Calculated properties

Crystal; Symmetry; Method; Result
Cs2UO2Se2; C2/m; r²SCAN+rVV10; formation energy -2.3 eV per atom
AuCuHf4; P4/mmm; r2SCAN; bulk modulus 133 GPa